First-principles data

1. O1 Sn1 (space group #31): LDA formation energy -1.44 eV per atom [experiment: O1 Sn1 (tetragonal, P4/nmm): formation enthalpy -286 kJ/mol]
2. PtMoS4 (space group Imma): PBEsol formation energy -0.39 eV per atom